crystal, symmetry, system, theory, remark, result
Y2Co2Cu, Immm, -, PBEsol, -, polycrystalline P-wave velocity 4.682 km s⁻¹; polycrystalline transverse sound velocity 2.272 km s⁻¹; Debye temperature from elastic constants 295.8 K
LaYP2, P4/mmm, -, HSE06, -, calculated band gap 0.00 eV
Mg3S2Se, Immm, -, PET-OMAD-S (machine-learned potential), -, directionally averaged lattice thermal conductivity κ_L at 300 K 6.455 W m-1 K-1; orientation-averaged phonon thermal conductivity at 300 K for isotopically pure material 6.578 W m-1 K-1
Pb4CdSTe4, R3m, "+2.4% shear, axes [11-20] and [1-100]", HSE06, "doubtful: the k-points may have missed a band edge, or a crossing of bands", calculated band gap 0.96 eV
V2Tl, I4/mmm, -, HSE06, -, density of states within about 0.2 eV of the Fermi energy 0.444 states/eV per atom; mean Fermi velocity ⟨v_F⟩ 5.577 10⁵ m/s
Mg3CdO4, Cmmm, -, r²SCAN, -, unit-cell parameter a 6.186 Å; b lattice parameter 8.719 Å; unit cell dimension c 3.070 Å; calculated density 5.001 g/cc; ⟨d_NN⟩ 2.134 Å; Mg–neighbour distance averaged over the 6 closest atoms 2.151 Å
Pb7S5Se2, R-3m, -, rMS-RPBEl, -, volume 27.8 Å^3/atom
LiCdAlS3, Cm, -, r2SCAN+SOC, -, volume 21.4 Å^3/atom
CsRbLi2Br2Cl2, Amm2, -, PBEsol, -, volume 29.9 Å^3/atom
Pb2ZnO3, Immm, -, LDA, without LO-TO splitting, highest-frequency Γ mode without LO–TO splitting 533 cm⁻¹
BaCdBiH, P3m1, lattice parameters set to BaMgBiH values, HSE06, -, ⟨d_NN⟩ 2.377 Å; average distance from the Cd site to its first coordination shell 1.907 Å
Sc2AlHg, Fm-3m, lattice parameters set to Sc2AlIn values, PBEsol, -, density of states within about 0.2 eV of the Fermi energy 0.875 states/eV per atom; mean Fermi velocity ⟨v_F⟩ 2.643 10⁵ m/s
Co5Al2In, I4/mmm, -, MACE-MPA-0 (machine-learned potential), -, volume 12.5 Å^3/atom
GaAlSb2, Pmn2_1, -, PBEsol+D3(BJ), -, electron band mass 0.15 m_0
Pd9Al2Sn, P-3m1, -, LDA, doubtful: it includes the strain energy of another functional's geometry, formation energy referenced to the Pm-3m phases of Pd3Sn and Pd3Al 11.28 meV/atom
MgLaIrGe2, I-4m2, -, HSE06, -, wavenumber of the lowest-lying optical phonon at the Brillouin zone centre (negative if imaginary) 90.87 cm⁻¹